Simulation summary

According to r2SCAN, Tl-doped Si3Ge (P-4m2, 6.25% of Ge sites substituted, 7.5×10²⁰ cm⁻³) (ordered alloy, periodic array of neutral dopants, at the undoped r2SCAN lattice, site symmetry -42m) (remark: not checked against measurements) has a mean nearest-neighbor distance of Tl of 2.540 Å, a displacement of Tl from the lattice site of 0.00 Å and a mean nearest-neighbor distance of the replaced atom in the undoped host of 2.396 Å.